DFT results

Crystal, Symmetry, Method, Spin-splitting energy ΔE (VB) [meV], Valence-band spin-splitting coefficient α [eV Å], Spin-orbit-induced spin splitting in the conduction band [meV], Spin-splitting coefficient α_CB [eV Å]
VYS₄, P1̄, r2SCAN + spin-orbit coupling, 0.00, 0.00, 0.00, 0.00